DFT results

Calculations on the reaction O-[C4H12NSi]* + WF6 → O-WF5* + [C4H12NSi]F at a full inhibitor layer of bis(dimethylamino)dimethylsilane (bound by SiMe2(NMe2)2 + H* → SiC4H12N* + C2H7N; 1.8 per nm²), less one molecule per cell, on amorphous Al$_2$O$_3$ with 7.2 OH/nm² (1.11 nm² periodic slab, gas held at 10 Pa) with transition-state theory on optB88-vdW//r²SCAN+rVV10 (remark: not checked against measurements; an unconfirmed saddle; one patch of a glass that a learned potential made; other bonds change too; the slab has a lower form; with estimated vibrations) yield a log10 of the net rate per site in s⁻¹, ignoring competing reactions (250 °C) of 1.0, a log10 of the net rate per site in s⁻¹, ignoring competing reactions (400 °C) of 0.5 and a log10 of the net rate per site in s⁻¹, ignoring competing reactions (550 °C) of 0.2. With transition-state theory on r²SCAN+rVV10, we obtain for the reaction RuO4 → RuO3* + O* at a full inhibitor layer of butylphosphonic acid (bound by BuPO3H2 → PC4H10O3* + ½ H2; 5.6 per nm²), less one molecule per cell, on bare TiN(100) surface (1.78 nm² periodic slab, gas held at 10 Pa) (remark: not checked against measurements; a surface atom is drawn up, over an unknown barrier; from a constrained structure, not a true saddle; its electronic state is in doubt; the adsorbed precursor is ionized, so this holds only at about one per cell; with estimated vibrations) a log10 of the net rate per site in s⁻¹, ignoring competing reactions (150 °C) of 4.3, a log10 of the net rate per site in s⁻¹, ignoring competing reactions (250 °C) of 4.3 and a log10 of the net rate per site in s⁻¹, ignoring competing reactions (350 °C) of 4.2. With transition-state theory on rev-vdW-DF2//r²SCAN+rVV10, we obtain for the reaction [C4H9O3P]H* + HfCl4 → [C4H9O3P]HfCl3* + HCl at a full inhibitor layer of butylphosphonic acid (bound by BuPO3H2 → PC4H10O3* + ½ H2; 5.9 per nm²) on bare Mo(110) (1.54 nm² cell, gas at 10 Pa) (remark: not checked against measurements; from a constrained structure, not a true saddle; the final products' energy is unknown; with estimated vibrations) a log10 of the net rate per site in s⁻¹, ignoring competing reactions (150 °C) of -52.4, a log10 of the net rate per site in s⁻¹, ignoring competing reactions (250 °C) of -42.5 and a log10 of the net rate per site in s⁻¹, ignoring competing reactions (350 °C) of -35.6. With transition-state theory on rev-vdW-DF2//r²SCAN+rVV10, we obtain for the reaction [C2H5O]* + Mo(NtBu)2(NMe2)2 → NMe2* + [C2H5O]Mo(NtBu)2(NMe2) (Mo(NtBu)2(NMe2)2 = bis(tert-butylimido)bis(dimethylamido)molybdenum) at a full inhibitor layer of ethanol (bound by EtOH → C2H5O* + ½ H2; 6.7 per nm²) on pristine W(110) (1.48 nm² periodic slab, gas held at 10 Pa) (remark: not checked against measurements; a higher saddle may lie on the way; an inhibitor lifts off the surface, over an unknown barrier; from a constrained structure, not a true saddle; the separated products may be too high; with estimated vibrations) a log10 of the net rate per site in s⁻¹, ignoring competing reactions (150 °C) of -31.9, a log10 of the net rate per site in s⁻¹, ignoring competing reactions (250 °C) of -27.1 and a log10 of the net rate per site in s⁻¹, ignoring competing reactions (350 °C) of -23.7. With transition-state theory on rev-vdW-DF2//r²SCAN+rVV10, we obtain for the reaction O-H* + RuCp2 → O-Ru(C5H5)* + CpH (RuCp2 = bis(cyclopentadienyl)ruthenium) on amorphous TiO$_2$ with 4.1 OH/nm² (1.46 nm² periodic slab, gas held at 10 Pa) (remark: this method missed its lab check on sticking probabilities; one patch of a glass that a learned potential made) a log10 of the net rate per site in s⁻¹, ignoring competing reactions (150 °C) of -9.0, a log10 of the net rate per site in s⁻¹, ignoring competing reactions (250 °C) of -7.4, a log10 of the net rate per site in s⁻¹, ignoring competing reactions (350 °C) of -6.4 and a log10 of the net rate per site in s⁻¹, ignoring competing reactions (450 °C) of -5.6. With transition-state theory on rev-vdW-DF2//r²SCAN+rVV10, we obtain for the reaction Hf(NMe2)4 → Hf(NMe2)3* + NMe2* (Hf(NMe2)4 = tetrakis(dimethylamido)hafnium) at a full inhibitor layer of iodoethane (bound by EtI → C2H4* + I* + ½ H2; 2.5 per nm²), less one molecule per cell, on bare Ru(0001) (1.57 nm² cell, gas at 10 Pa) (remark: not checked against measurements; the inhibitors move aside, over an unknown barrier; the product can fall back, so it assumes a further step that takes 1 s; with estimated vibrations) a log10 of the net rate per site in s⁻¹, ignoring competing reactions (150 °C) of -9.3, a log10 of the net rate per site in s⁻¹, ignoring competing reactions (250 °C) of -11.4 and a log10 of the net rate per site in s⁻¹, ignoring competing reactions (350 °C) of -12.7. Calculations on the reaction [CH3O3S]* + MoCl5 → Cl* + [CH3O3S]MoCl4 at a full inhibitor layer of methanesulfonic acid (bound by MeSO3H + NH2* → CH3SO3* + NH3; 3.4 per nm²) on a-Si$_3$N$_4$ with 4.3 NH$_2$/nm² and 4.3 NH/nm² (1.16 nm² periodic slab, gas held at 10 Pa) with transition-state theory on HSE06-D3(BJ)//r²SCAN+rVV10 (remark: not checked against measurements; its edge-sharing tetrahedra may be unusually reactive; one patch of a glass that a learned potential made; the slab has a lower form; with estimated vibrations) yield a log10 of the net rate per site in s⁻¹, ignoring competing reactions (250 °C) of -16.5, a log10 of the net rate per site in s⁻¹, ignoring competing reactions (400 °C) of -13.3 and a log10 of the net rate per site in s⁻¹, ignoring competing reactions (550 °C) of -11.2. Calculations on the reaction O-[C4H12NSi]* + HfCp(NMe2)3 → O-Hf(C5H5)(NMe2)2* + [C4H12NSi]NMe2 (HfCp(NMe2)3 = (cyclopentadienyl)tris(dimethylamido)hafnium) at a full inhibitor layer of bis(dimethylamino)dimethylsilane (bound by SiMe2(NMe2)2 + H* → SiC4H12N* + C2H7N; 2.1 per nm²) on amorphous SiO$_2$ with 4.1 OH/nm² (1.45 nm² periodic slab, gas held at 10 Pa) with transition-state theory on rev-vdW-DF2//r²SCAN+rVV10 (remark: not checked against measurements; an unconfirmed saddle; one patch of a glass that a learned potential made; the slab has a lower form; with estimated vibrations) yield a log10 of the net rate per site in s⁻¹, ignoring competing reactions (150 °C) of -28.1, a log10 of the net rate per site in s⁻¹, ignoring competing reactions (250 °C) of -23.8 and a log10 of the net rate per site in s⁻¹, ignoring competing reactions (350 °C) of -20.8. Calculations on the reaction C6H4N3* + H2O → benzotriazole + OH* at a full inhibitor layer of benzotriazole (bound by benzotriazole → C6H4N3* + ½ H2; 4.7 per nm²) on bare Cu(111) (1.48 nm² cell, gas at 10 Pa) with transition-state theory on r²SCAN+rVV10 (remark: this method missed its lab check on layers' densities and losses; includes a rearrangement of the surface; other bonds change too) yield a log10 of the net rate per site in s⁻¹, ignoring competing reactions (150 °C) of -3.0, a log10 of the net rate per site in s⁻¹, ignoring competing reactions (250 °C) of -1.2, a log10 of the net rate per site in s⁻¹, ignoring competing reactions (350 °C) of 0.0 and a log10 of the net rate per site in s⁻¹, ignoring competing reactions (450 °C) of 0.9. Calculations on the reaction O-H* + Hf(OtBu)4 → O-Hf(OtBu)3* + tBuOH (Hf(OtBu)4 = tetrakis(tert-butoxo)hafnium) at a full inhibitor layer of bis(dimethylamino)dimethylsilane (bound by SiMe2(NMe2)2 + H* → SiC4H12N* + C2H7N; 1.7 per nm²) on amorphous HfO$_2$ with 6.7 OH/nm² (1.19 nm² periodic slab, gas held at 10 Pa) with transition-state theory on r²SCAN+rVV10 (remark: not checked against measurements; a higher saddle may lie on the way; a surface atom is drawn up, over an unknown barrier; an unconfirmed saddle; crowded by its periodic images; one patch of a glass that a learned potential made; with estimated vibrations) yield a log10 of the net rate per site in s⁻¹, ignoring competing reactions (150 °C) of -12.3, a log10 of the net rate per site in s⁻¹, ignoring competing reactions (250 °C) of -10.8 and a log10 of the net rate per site in s⁻¹, ignoring competing reactions (350 °C) of -9.7. Calculations on the reaction [C2H3O2]* + Hf(NMe2)4 → NMe2* + [C2H3O2]Hf(NMe2)3* (Hf(NMe2)4 = tetrakis(dimethylamido)hafnium) at a full inhibitor layer of acetic acid (bound by AcOH + OH* → C2H3O2* + H2O; 5.7 per nm²) on wurtzite CoO(0001) with 5.7 bridging OH per nm² (a model of native cobalt oxide) (1.40 nm² periodic slab, gas held at 10 Pa) with transition-state theory on HSE06-D3(BJ)//r²SCAN+rVV10 (remark: not checked against measurements; an unconfirmed saddle; the product can fall back, so it assumes a further step that takes 1 s; with estimated vibrations) yield a log10 of the net rate per site in s⁻¹, ignoring competing reactions (150 °C) of -24.0, a log10 of the net rate per site in s⁻¹, ignoring competing reactions (250 °C) of -23.0 and a log10 of the net rate per site in s⁻¹, ignoring competing reactions (350 °C) of -22.2. Calculations on the reaction [C4H9S]* + MoO2Cl2 → Cl* + [C4H9S]MoO2Cl at a full inhibitor layer of butanethiol (bound by BuSH + OH* → C4H9S* + H2O; 3.1 per nm²) on amorphous Ta$_2$O$_5$ with 4.7 OH/nm² (1.27 nm² periodic slab, gas held at 10 Pa) with transition-state theory on rev-vdW-DF2//r²SCAN+rVV10 (remark: not checked against measurements; an unconfirmed saddle; one patch of a glass that a learned potential made; the slab has a lower form; with estimated vibrations) yield a log10 of the net rate per site in s⁻¹, ignoring competing reactions (250 °C) of 0.8, a log10 of the net rate per site in s⁻¹, ignoring competing reactions (400 °C) of 0.2 and a log10 of the net rate per site in s⁻¹, ignoring competing reactions (550 °C) of -0.1. With transition-state theory on optB88-vdW//r²SCAN+rVV10, we obtain for the reaction O-H* + GeH4 → O-GeH3* + H2 on amorphous Si$_2$N$_2$O surface terminated with 1.7 NH$_2$, 3.4 OH and 3.4 NH groups per nm² (1.18 nm² periodic slab, gas held at 10 Pa) (remark: r2SCAN+rVV10 missed its lab check on sticking probabilities; its edge-sharing tetrahedra may be unusually reactive; one patch of a glass that a learned potential made; the slab has a lower form) a log10 of the net rate per site in s⁻¹, ignoring competing reactions (150 °C) of -12.4, a log10 of the net rate per site in s⁻¹, ignoring competing reactions (250 °C) of -9.8, a log10 of the net rate per site in s⁻¹, ignoring competing reactions (350 °C) of -8.0 and a log10 of the net rate per site in s⁻¹, ignoring competing reactions (450 °C) of -6.8. Calculations on the reaction O-H* + MoCp2H2 → O-MoH(C5H5)2* + H2 (MoCp2H2 = bis(cyclopentadienyl)dihydridomolybdenum) on native copper oxide modeled as Cu$_2$O(100) with 5.6 bridging OH nm⁻² (1.43 nm² periodic slab, gas held at 10 Pa) with transition-state theory on optB88-vdW//r²SCAN+rVV10 (remark: r2SCAN+rVV10 missed its lab check on sticking probabilities; a higher saddle may lie on the way; an unconfirmed saddle; with estimated vibrations) yield a log10 of the net rate per site in s⁻¹, ignoring competing reactions (150 °C) of -14.0, a log10 of the net rate per site in s⁻¹, ignoring competing reactions (250 °C) of -11.5, a log10 of the net rate per site in s⁻¹, ignoring competing reactions (350 °C) of -9.8 and a log10 of the net rate per site in s⁻¹, ignoring competing reactions (450 °C) of -8.5. Calculations on the reaction Mo(cht)(CO)3 → C10H7MoO3* + H* (by C-H scission; Mo(cht)(CO)3 = tricarbonyl(cycloheptatriene)molybdenum) on bare C54-phase TiSi$_2$(001) (1.57 nm² periodic slab, gas held at 10 Pa) with transition-state theory on r²SCAN+rVV10 (remark: this method missed its lab check on sticking probabilities; a lower path may exist; a lower, reacted state exists; assumes that the H is carried off; includes a rearrangement of the surface; other bonds change too; the adsorbed molecule has a nearly broken bond; the slab has a lower form) yield a log10 of the net rate per site in s⁻¹, ignoring competing reactions (150 °C) of -0.9, a log10 of the net rate per site in s⁻¹, ignoring competing reactions (250 °C) of 1.3, a log10 of the net rate per site in s⁻¹, ignoring competing reactions (350 °C) of 2.8 and a log10 of the net rate per site in s⁻¹, ignoring competing reactions (450 °C) of 3.7. With transition-state theory on optB88-vdW//r²SCAN+rVV10, we obtain for the reaction O-[C3H9Si]* + Ru(EtCp)2 → O-Ru(EtCp)* + [C3H9Si]EtCp (Ru(EtCp)2 = bis(ethylcyclopentadienyl)ruthenium) at a full inhibitor layer of (dimethylamino)trimethylsilane (bound by SiMe3(NMe2) + H* → SiC3H9* + C2H7N; 3.0 per nm²), less one molecule per cell, on hydroxylated monoclinic ZrO$_2$ (-111) surface with a bridging OH density of 4.5 nm⁻² (1.33 nm² periodic slab, gas held at 10 Pa) (remark: not checked against measurements; from a constrained structure, not a true saddle; the final products' energy is unknown; with estimated vibrations) a log10 of the net rate per site in s⁻¹, ignoring competing reactions (150 °C) of -47.2, a log10 of the net rate per site in s⁻¹, ignoring competing reactions (250 °C) of -38.5 and a log10 of the net rate per site in s⁻¹, ignoring competing reactions (350 °C) of -32.6.